Fm-3m NbN(100) on I4mm BaSrTi2O6(100) [perovskite (110)] | r2SCAN+rVV10 with HSE06 band edges (remark: this method failed a lab check: a barrier's change between two metals on one substrate) | electron Schottky barrier: 0.0300 eV | hole Schottky barrier: 3.28 eV
In on Cd2SeTe(110) | r2SCAN with HSE06 band edges (remark: this method failed a lab check: a barrier's change between two contacts on one III–V crystal; this method failed a lab check: a barrier's change between two nitrides or other such compounds on Si or Ge) | electron Schottky barrier: -0.104 eV | hole Schottky barrier: 1.20 eV
P-6m2 WC(10-10) on P-3m1 La2O3(0001) | r2SCAN+rVV10 with HSE06 band edges (remark: this method failed a lab check: a barrier's change between two metals on one substrate) | electron Schottky barrier: 3.23 eV | hole Schottky barrier: 2.04 eV
HfTe₃ (001) on GaGeTe (0001) | r2SCAN+rVV10 with HSE06 band edges (remark: this method failed a lab check: a barrier's change between two metals on one substrate) | electron Schottky barrier: 1.02 eV | hole Schottky barrier: -0.214 eV